Simulation summary

Calculations on a substitutional sulfur impurity at the silicon site in 4H-SiC in P6_3mc (4H structure, net charge +2, C3v-symmetric geometry) with PBEsol at r2SCAN's lattice yield a mean separation of the defect's sulfur atom from 4 neighbouring carbon atoms of 1.792 Å.